First-principles data

Crystal	Symmetry	Case	Method	Remark	Highest Γ-point phonon frequency [cm^-1]
TiMnRu2	P4/mmm	-	DFT-PBEsol	without LO-TO splitting	282
rhombohedral PdCo₄	R-3m, rhombohedral	-	MACE-MPA-0 (machine-learned potential)	without LO-TO splitting	232
orthorhombic ordered Ga₀.₈Al₀.₂Sb₀.₄As₀.₆	Imm2, orthorhombic	-	PET-MAD-S 1.6 (machine-learned potential)	without LO-TO splitting	359
rhombohedral GaMn₃Hf₂	R-3m, rhombohedral	-	PET-OMat-S (machine-learned potential)	without LO-TO splitting	336
tetragonal CoFe₆Mn	P4/mmm, tetragonal	-	MEAM (force field)	without LO-TO splitting	285
tetragonal tantalum dioxide	I4₁/a, tetragonal	-	DFT-r2SCAN	without LO-TO splitting	790
tetragonal ordered Hf₀.₅Zr₀.₅Si	P4/mmm, tetragonal	+3% uniaxial deformation along [100], cell otherwise fixed	DFT-PBEsol	without LO-TO splitting	364
tetragonal Mo₂Hf₃C₃N₂	I4/mmm, tetragonal	-	DFT-r2SCAN	without LO-TO splitting	669